| formula | space group | system | functional | result |
|---|---|---|---|---|
| LaYPt2 | Amm2 | +1.6% biaxial strain in the (001) plane | HSE | electronic density of states near the Fermi level (within about 0.2 eV) 0.546 states/eV per atom; average vF 5.497 10⁵ m/s; total energy per atom referenced to zero strain 4.811 meV atom⁻¹; direction-averaged in-plane stress σip (positive for tension) 1.985 GPa |
| MgIn2Se4 | I-42m | ε_biax = +0.8% in the (110) plane | HSE | a 5.835 Å; c 12.04 Å; D_calc 4.618 g/cm^3; ⟨dNN⟩ 2.598 Å; shortest Mg–neighbor distance in the first coordination shell 2.594 Å; maximum first-shell bond length around magnesium 2.596 Å |